With r2SCAN-L, we obtain for MgTa3B8 in P6/mmm a density of electronic states g(E) within roughly 0.4 eV on either side of the Fermi level of 0.250 states/eV per atom. With r2SCAN+rVV10, we obtain for B2AsSb in R3m, #160 a cell volume per atom of 15.9 Å3/atom. Calculations on MnRh2Al3 in P4/mmm, #123 (ε_biax = -0.75% in the (001) plane) with GGA-PBEsol yield a softest optical mode frequency at q = 0 (negative if unstable) of 125.8 1/cm. Calculations on Ba4P2ClBr in P2/m with GGA-PBEsol yield a cell volume per atom of 35.0 Å3/atom.